First-principles data

At the HSE06 on r²SCAN geometries level, a Zn atom (bonded to 5 O; to 4 O without the defect; 3.75 Å from the defect) at an O vacancy holding one H (charge +1; as H on metal; the missing O was bonded to 2 In and 2 Zn; nearest metals In at 2.0 Å, Zn at 2.2 Å, Zn at 2.2 Å, In at 2.6 Å and Zn at 3.2 Å) in amorphous InGaZnO$_4$ (remark: such values missed their lab check; a learned potential made the glass) shows a ⁶⁷Zn C_Q of 21.9 MHz.